Computed values

Task: estimate the hybrid DFT (HSE06) result for AlGaGe2Te2 in #160.
Answer: net magnetic moment μ 0.00 Bohr magnetons per atom

Task: estimate the DFT (r2SCAN) result for Rb2P3 in Fmmm.
Answer: net magnetic moment μ 0.00 Bohr magnetons per atom